Q: What does PBEsol on HSE06 geometries give for Mg on Si's site next to Si on C's site in 4H-SiC [P63mc] (4H polytype, charge +3, spin 1/2, on the quasi-cubic site of C and the quasi-cubic site of Si, about Cs symmetry, nucleus: C with 4 Si at 1.91 to 1.93 Å and 1 Mg at 2.52 Å, 1.91 Å from the atom with the most spin, mean of 2 alike)?
A: The A_iso(¹³C) is 14.1 MHz, the b(¹³C) (where A∥ = a + 2b) is 3.02 MHz and the Voronoi spin population of the atom is 0.031 electrons.